DFT results

| Formula | Symmetry | System | Theory | Remark | Result |
|---|---|---|---|---|---|
| Al2 Ba1 O6 Zr1 | P4/mmm, no. 123 | - | rigid-ion Morse (force field) | without LO-TO splitting | ω_max(Γ) 883 cm⁻¹ |
| C1 Ge2 Pb1 Si2 | P3m1, no. 156 | - | GGA-PBE | - | average volume per atom 19 Å³ per atom |
| As1 Ga6 Sb5 | Cm, no. 8 | biaxially strained by -1% in the (001) plane | r2SCAN meta-GGA | - | largest Ga–ligand distance in the first coordination shell 2.668 angstrom; ε_⊥ (normal to the (001) plane) 0.524 % |
| Nb1 O10 Ta3 | Pm, no. 6 | -0.5% [010] uniaxial strain | MACE-MPA-0 (machine-learned potential) | - | average volume per atom 14 Å³ per atom |
| Bi1 Ge1 Sb1 Te4 | - | 2D slab | GGA-PBE | - | cell length a 4.306 angstrom; mean nearest-neighbor separation 3.010 angstrom; out-of-plane distance between the outermost atoms 11.25 angstrom; minimum first-shell coordination distance d_min of Sb 3.026 angstrom; largest Sb–ligand distance in the first coordination shell 3.195 angstrom |
| Al1 B2 N2 P1 | P3m1, no. 156 | - | GGA-PBEsol | - | minimum optical phonon frequency ω_min at the Γ point (imaginary modes negative) 197.2 cm⁻¹ |
| Na2 Nb1 O6 Ta1 | R3, no. 146 | - | GGA-PBE | - | E_f -2.6 eV/atom |
| InGaSeTe | Cm | -1.5% biaxial strain in the (100) plane | RPBE+D3 | - | calculated bandgap 0.5 eV |
| alpha-Zn3V2O8 | - | biaxially strained by +1.6% in the (100) plane | GGA-PBE | - | strain energy 3.361 meV atom⁻¹; ⟨σ_∥⟩ (tension positive) 3.114 GPa |
| Ru3 Ta1 | R-3m, no. 166 | - | PET-OMat-S (machine-learned potential) | - | structural energy difference relative to the Pm-3m form -1.41 meV atom⁻¹ |
| Ag1 F4 Mn1 | P-43m, no. 215 | - | revPBE | doubtful | DOS within ~0.4 eV of E_F 0.554 states/eV per atom |
| Na1 O15 V6 | Cm, no. 8 | - | PBE+U | - | largest on-site spin moment 0.580 μB |